Simulation summary

With rev-vdW-DF2, we obtain for P2 on Ni-terminated δ-Ni₂Si(100), indexed with b < a < c a net Bader charge of the adsorbate of -0.33 e, an adsorption-induced work function shift Δφ for a surface area of 1.05 nm² per adsorbate of 0.16 eV and a highest harmonic wavenumber of the adsorbate of 334 cm⁻¹.
Calculations on the gas-phase dissociative electron attachment e⁻ + FeO → Fe + O⁻ with B2GP-PLYP-D3(BJ)//ωB97X-D3(BJ) (remark: not checked against measurements) yield a minimum energy thermochemically required for the reaction at 0 K of 1.99 eV.
With HSE06 + transition-state theory with a kT/h prefactor, we obtain for a near-interface Si dangling bond with three Si back-bonds at SiO₂/Si(001) in model 3 (0.8 Å into the Si from interface 2, total charge +1, reaction: Si-H + H in a bond of the channel → bare Si + H2) (remark: one path at one site in one model; the H2 is bound to the site; the reactants have a lower arrangement; this method missed its lab check) a base-10 logarithm of the zero-point-corrected forward rate in s⁻¹ at 125 °C of 3.1 and a base-10 logarithm of the zero-point-corrected forward rate in s⁻¹ at 400 °C of 7.4.
Calculations on Hf₀.₅Zr₀.₅O₂, polar orthorhombic phase (Pca21) ((011) film at +2% biaxial strain, one quasi-random Hf16Zr16O64 cell, single domain, axis 1 the long one and 3 along the polarization as counted from fluorite) with PBEsol (remark: not checked against measurements) yield a C11 of 283 GPa, a C22 of 354 GPa, a C33 of 354 GPa, a C23 of 110 GPa, a C13 of 75 GPa and a C12 of 104 GPa.